First-principles data

Compound, Symmetry, Case, Method, Remark, Electron affinity χ [eV]
monoclinic SnGe₃(1 0 0), "C2, #5", "slab thickness 4.2 Å, H-passivated", DFT-r2SCAN, -, 3.09
rhombohedral CdHg₃S₂Te₂(112̄0), "R3m, #160", d_slab = 6.6 Å, DFT-r2SCAN, -, 4.33
NaLiZnO2, C2/m, "(100) surface, 10.5 Å film", DFT-r2SCAN, -, 1.82
monoclinic HfZrS₃Se, "C2/m, #12", "freestanding sheet, 5 ML", rVV10, -, 5.42
Cs2MnBr6, Fm-3m, "(111) surface, 12.2 Å film", EV93, -, 4.79
ilmenite-type calcium stannate(101̄1), -, d_slab = 18.2 Å, DFT-r2SCAN, -, 2.45
orthorhombic Sb₂OS₂ (antimony oxysulfide), "Cmc2₁, #36", "(1 0 0)-oriented surface, d_slab = 7.7 Å", DFT-r2SCAN, "doubtful: the cells may differ in a second way, such as a distortion that only some of them made, so their differences needn't come from the stated change", 4.09
ZrTeS₄, -, "neutral Zr antisite on the Te site in a sheet, 36 atoms per supercell", DFT-r2SCAN, -, 4.79
Li₂TeI₆, -, freestanding sheet, WC, -, 4.23
rhombohedral LaH₂Cl, "R3̄m, #166", "freestanding sheet, 1L", r2SCAN+D4, -, 3.85
trigonal ZrP₂O₆F₂, "P3̄m1, #164", "freestanding sheet, 2 ML", r2SCAN+D3(BJ), -, 3.49
RbK2SnSb3, Cm, "(010) surface, 8.6 Å film", TASK, -, 2.93